We ran DFT (r2SCAN) on the Ga-S pair (GaSi–SC) in 4H-silicon carbide (space group P6_3mc, #186) (4H polytype, charge +1, Cs symmetry, atom: the defect's S, with 3 Si and 1 Ga as neighbours) and found that its maximum eigenvalue of the atom's 3×3 on-site Hessian block (all other atoms frozen) is 21.5 eV/Å², its self-force constant along the middle principal axis with the rest of the lattice frozen is 21.3 eV/Å² and its lowest eigenvalue of the single-atom Hessian (all other atoms frozen) is 19.4 eV/Å².